r²SCAN+rVV10 gives the band of the O-H stretch of weakly hydrogen-bonded OH bonded to Si (the lower in wavenumber of 2 such; 3 modes per cell) at the reacting site before the step O-SiMe3* + AlCl3 → O-AlCl2* + SiMe3Cl (earlier: SiMe3(NMe2) binds at O-H and loses NMe2 as HNMe2) on (101) surface of α-cristobalite SiO2 with 4.9 Q³ silanols/nm² (1.6 nm² cell) (remark: not checked against measurements) an infrared intensity (per cell, field normal to the surface) of 51 km/mol.
r²SCAN+rVV10 gives the band of the symmetric Sn-Cl stretch of Cl bonded to Sn (mixed with the motion of the slab's own bonds; 2 modes per cell) at the reacting site after the step SnCl4(g) → SnCl3* + Cl* (at two bonded surface atoms (bare Si and bare Si)) on otherwise H-covered Si(110) (1.3 nm² cell) (remark: not checked against measurements; the product may have lower forms; less sure, as it couples to atoms that were held) an infrared intensity (per cell, field normal to the surface) of 12 km/mol.